Computed values

Within DFT-LDA, IMgSbSe2(010) (C2/m) (8.1 Å film) (remark: doubtful: it includes the strain energy of another functional's geometry) is found to have a surface energy γ of 0.5 J m-2.

Within HISS+SOC, As2BIn3Sb2(010) (Cm) (4.2 Å film) is found to have a valence band maximum below the vacuum level of 5.5 eV.

beta-Si2U was studied in GGA-PBEsol, where its magnetic moment per atom equals 0.5 μ_B/atom.

A Nb-for-Ta substitution in NTaW (P4/nmm) (1 in 8) was studied in HSE, where its energy of substitution equals -0.1 eV.

Within r²SCAN, TiCu3Al2 (P63/mmc) is found to have a volume of 13 A^3/atom.

The (110) surface of Hf3Nb2C3N2 (I4/mmm) (9.0 Å film) was studied in GGA-PBEsol, where its surface energy γ equals 1.7 J m-2.

AlCu3Nb2(10-10) (P63/mmc) (12.8 Å film) was studied in HSE12s, where its magnetic moment per atom equals 0.2 μ_B/atom.

A neutral Sb vacancy (7-fold site) in La3ZrSb5 (P63/mcm) (36-atom cell, from the pure elements) was studied in PET-OMAD-S (machine-learned potential), where its formation energy E_f equals 2.0 eV.

The (110) surface of Pd2AgGa (P4/mmm) (6.2 Å film) was studied in r²SCAN (remark: doubtful), where its near-Fermi-level density of states (DOS, window half-width ≈ 0.2 eV) equals 0.266 states/eV per atom.

Ba2CaS3 (Immm) was studied in HSE, where its cell parameter a equals 4.338 Å, its unit-cell parameter b equals 6.236 Å, its unit-cell edge length c equals 13.15 Å, its density equals 3.837 g/cm3, its average nearest-neighbour interatomic distance equals 3.014 Å and its min. internuclear distance equals 2.937 Å.

Within HSE, an In-for-Hg substitution in ordered Cd0.75Hg0.25Te (Amm2) (1 in 4) (remark: doubtful: it includes the strain energy of another functional's geometry) is found to have an energy of substitution of 0.4 eV.

Within DFT-LDA, ordered As2S1.5Te1.5 (Cm) is found to have an electron band mass of 0.16 m_e.